Task: estimate the r²SCAN+rVV10 result for a random substitutional alloy of In₃TeSe₃ (R-3m).
Answer: volume per atom 26.8 Å3/atom

Task: estimate the DD-RSH-CAM result for F_O in orthorhombic Mo1 O3 (Pna2₁) (site 4a at 0.2 0.29 0.46) (remark: further charges may be stable).
Answer: (+1/0) charge transition level above the VBM 3.22 eV and (+1/0) charge transition level below the CBM 0.68 eV